First-principles data

compound & symmetry & theory & remark & result \\
\hline
titanium(IV) sulfide & I4/m & r2SCAN & elastically unstable & C11 55.3 GPa; C12 46.3 GPa; C13 25.8 GPa; C33 132 GPa; C44 36.7 GPa; C66 12.2 GPa \\
Ag4ZrF10 & I4/m & r2SCAN & - & C11 116 GPa; C12 76.3 GPa; C13 65.0 GPa; C33 136 GPa; C44 10.9 GPa; C66 18.4 GPa \\
Ba4RhPd & C2/c & r2SCAN+rVV10 & - & C44 5.3 GPa; C55 10.1 GPa; C66 7.4 GPa; C15 0.1 GPa; C25 0.2 GPa; C35 0.3 GPa \\
BaHfGeO5 & C2/c & r2SCAN & elastically unstable & C46 28.3 GPa \\
Hg2CdTe2S & Cmc21 & r2SCAN+rVV10 & - & C44 11.4 GPa; C55 10.8 GPa; C66 12.7 GPa \\
Rb2Sc2Bi2S & I4/mmm & r2SCAN+rVV10 & - & C11 93.3 GPa; C12 21.5 GPa; C13 8.4 GPa; C33 40.5 GPa; C44 7.4 GPa; C66 34.1 GPa \\
Sc5Se5S2 & C2/m & r2SCAN & - & C46 0.7 GPa \\
SrIrGe3 & I4mm & r2SCAN & - & C11 160 GPa; C12 52.2 GPa; C13 65.6 GPa; C33 167 GPa; C44 43.1 GPa; C66 43.4 GPa \\
Zr3TaNi2 & Fmm2 & r2SCAN & - & C11 204 GPa; C12 111 GPa; C13 100 GPa; C22 185 GPa; C23 161 GPa; C33 189 GPa \\
KAlSb4 & Pnma & r2SCAN+rVV10 & - & C44 18.3 GPa; C55 17.3 GPa; C66 19.9 GPa \\
cadmium diphosphide & P21/c & r2SCAN & - & C46 4.8 GPa \\
gallium niobate & I41md & r2SCAN & - & C11 424 GPa; C12 51.7 GPa; C13 162 GPa; C33 417 GPa; C44 91.7 GPa; C66 50.1 GPa \\